Computed values

Compound & Symmetry & System & Theory & Result \\
\hline
W$_2$Mo$_2$Co(010) surface & Cm, monoclinic & thickness t = 6.3 Å & PET-OMat-S (machine-learned potential) & γ$_{surf}$ 2.92 J m-2 \\
CrSbS$_3$ & Pnma, orthorhombic & - & r²SCAN & net magnetic moment μ 0.60 μB per atom \\
ZrS$_2$ & P2$_1$/m, monoclinic & - & HISS & calculated E$_g$^dir 2.542 eV \\
Co$_2$IrNi$_3$GeSi$_5$ & Pmm2, orthorhombic & - & PBEsol+DMFT & largest screened d-shell local moment in the paramagnetic phase 0.352 μ_B; largest instantaneous d-shell moment m$_{inst}$ 1.370 μ_B; m*/m$_{band}$ 1.494 \\